Computed values

Calculations on the (Cd_Ga + Mn_Ga) complex in wurtzite gallium nitride (#186) (charge -1, spin 2, about Cs symmetry, nucleus: Ga with 4 N at 1.91 to 1.95 Å, 3.21 Å from the atom with the most spin, mean of 2 alike) with r2SCAN on HSE06 geometries (remark: the isotropic part lacks core polarization; in a test radical the isotropic part was over 25% off the all-electron value) yield an isotropic hyperfine parameter a(⁶⁹Ga) of 12.8 MHz and an anisotropic part (A∥ − a_iso)/2 of the ⁶⁹Ga hyperfine interaction of 0.74 MHz.
With DD-PBE0 on HSE06 geometries, we obtain for Pd_Ga in zinc-blende gallium phosphide (charge 0, spin 3/2, about Td symmetry, nucleus: Ga with 4 P at 2.36 Å, 6.67 Å from the atom with the most spin, mean of 12 alike) (remark: the ground state is unsure; the isotropic part lacks core polarization) an isotropic hyperfine parameter a(⁶⁹Ga) of -2.30 MHz and an anisotropic part (A∥ − a_iso)/2 of the ⁶⁹Ga hyperfine interaction of -0.08 MHz.
With DD-PBE0 on HSE06 geometries, we obtain for the (In_Ga + Vac_Ga) complex in beta-gallium oxide (#12) (charge -1, spin 1, on the Ga site with 4 O at a mean 1.84 Å and the Ga site with 6 O at a mean 2.00 Å, about Cs symmetry, nucleus: Ga with 6 O at 1.92 to 2.10 Å, 8.52 Å from the atom with the most spin, mean of 2 alike) (remark: the isotropic part lacks core polarization) an isotropic hyperfine parameter a(⁶⁹Ga) of -43.5 MHz and an anisotropic part (A∥ − a_iso)/2 of the ⁶⁹Ga hyperfine interaction of -0.22 MHz.
Calculations on the (N_As + S_As) complex in zinc-blende gallium arsenide (charge 0, spin 1/2, about Cs symmetry, nucleus: Ga with 1 S at 2.42 Å and 3 As at 2.44 to 2.45 Å, 4.46 Å from the atom with the most spin) with HSE06 hybrid DFT (remark: this charge is never the stable one; probably depends on the cell's size; rough, as it's sensitive to the k-mesh; the isotropic part lacks core polarization) yield an isotropic hyperfine parameter a(⁶⁹Ga) of 171 MHz and an anisotropic part (A∥ − a_iso)/2 of the ⁶⁹Ga hyperfine interaction of 5.59 MHz.